Computed values

Formula; Case; Theory; Remark; C_Q(¹¹⁵In) [MHz]
amorphous InGaZnO₄ cooled from the melt at 3 K/ps; "In atom (bonded to 6 O; 3.39 Å from the defect) at an O vacancy holding two H (charge +2; as one H on metal and a hydroxyl; the missing O was bonded to 1 In, 1 Ga and 2 Zn; nearest metals Ga at 1.9 Å, Zn at 2.1 Å, Zn at 2.5 Å, In at 2.6 Å and Ga at 3.5 Å)"; LAK on r2SCAN geometries; "such values missed their lab check, which had only other elements; a learned potential made the glass; includes a lasting rearrangement of the glass"; 243